Te_S (site 2 of 2) in SrB₂S₄ in #10 (site fraction 1/16) was studied in LAK (remark: doubtful: it includes the strain energy of another functional's geometry), where its substitution energy equals 2.01 eV.
Sn_In (site 2 of 4) in In₄N₃P in #156 (site fraction 1/16) was studied in r2SCAN-L (remark: doubtful: it includes the strain energy of another functional's geometry), where its substitution energy equals 0.75 eV.
Within DFT (PBEsol), BaMnPtO₆ in #149 (remark: without LO-TO splitting) is found to have a highest zone-center phonon of 662 cm⁻¹.
Within HSE06 hybrid DFT, MgZn₂Te₃ in #9 is found to have a lattice constant a of 7.655 Å, a lattice constant b of 13.29 Å, a lattice constant c of 7.641 Å, a density of 4.871 g/cm³, a mean distance to the nearest neighbour of 2.682 Å and a β of the conventional cell of 109.3 °.